CaAl$_2$S$_2$Se$_2$ (Cccm, no. 66), neutral antisite S on the Se sublattice, 56-atom supercell, elemental reference states by HSE06 → formation enthalpy -0.33 eV
VFePtPd (I$\bar{4}$m2, no. 119), neutral vacant Pt site, 32-atom supercell, elemental reference states by PBEsol (remark: doubtful) → formation enthalpy 2.81 eV
Nb3Mo4 (R3m), neutral Nb vacancy (site 2 of 3), 28-atom cell, Mo-rich by r2SCAN (remark: doubtful) → formation enthalpy 3.39 eV
HfNi6Si4 (P-6m2), neutral Ni vacancy (11-fold site), 33-atom cell, from the pure elements by PBEsol → formation enthalpy 1.83 eV
Ca$_4$RhPd$_3$ (P4/mmm, no. 123), neutral antisite Rh on the Pd sublattice (site 1 of 3), 32-atom supercell, elemental reference states by PBEsol → formation enthalpy 0.88 eV
Ti$_2$Rh$_5$Si (Pbam, no. 55), neutral antisite Rh on the Si sublattice, 32-atom supercell, elemental reference states by PBEsol → formation enthalpy 3.13 eV
Cd$_3$AsI$_3$ (Pm, no. 6), neutral vacant As site, 28-atom supercell, elemental reference states by LDA (remark: doubtful: it includes the strain energy of another functional's geometry) → formation enthalpy 2.26 eV
Ba2Pt5Ga4 (Fmmm), neutral Pt vacancy (site 2 of 3), 33-atom cell, from the pure elements by SOGGA (remark: doubtful: it includes the strain energy of another functional's geometry) → formation enthalpy 1.75 eV
Ti$_3$Nb$_2$Ru$_6$Al (Pmm2, no. 25), neutral vacant Ti site (next to 1 Al, 1 Nb, 8 Ru and 4 Ti), 24-atom supercell, elemental reference states by vdW-DF2 (remark: doubtful: it includes the strain energy of another functional's geometry) → formation enthalpy 1.94 eV
WTi$_3$O$_8$ (C2/m, no. 12), neutral vacant O site (site 1 of 3), 36-atom supercell, elemental reference states by PBEsol (remark: doubtful) → formation enthalpy 5.39 eV
Hf$_3$TaFe$_4$ (P4/mmm, no. 123), neutral antisite Hf on the Fe sublattice (14-fold site), 32-atom supercell, elemental reference states by r2SCAN (remark: doubtful) → formation enthalpy 2.16 eV
Sc4SeS3 (Pm-3m), neutral Se vacancy, 32-atom cell, from the pure elements by PBEsol (remark: doubtful) → formation enthalpy 3.03 eV
Mo$_{10}$Si$_5$P (C2, no. 5), neutral vacant Mo site (15-fold site), 32-atom supercell, elemental reference states by BEEF-vdW (remark: doubtful: it includes the strain energy of another functional's geometry) → formation enthalpy 1.59 eV
calcium difluoride (P$\bar{6}$2m, no. 189), neutral H at an interstitial site, 27-site supercell, μ_F at the F-rich limit by WC (remark: doubtful: it includes the strain energy of another functional's geometry) → formation enthalpy 2.88 eV
MgAg$_8$Sn$_2$ (P$\bar{1}$, no. 2), neutral vacant Ag site (site 1 of 4), 33-atom supercell, elemental reference states by r2SCAN → formation enthalpy 0.48 eV
Al$_5$P$_2$AsSb$_2$ (Cm, no. 8), neutral antisite P on the Al sublattice (next to 1 P and 3 Sb), 30-atom supercell, elemental reference states by HSE06 (remark: doubtful: it includes the strain energy of another functional's geometry) → formation enthalpy 2.33 eV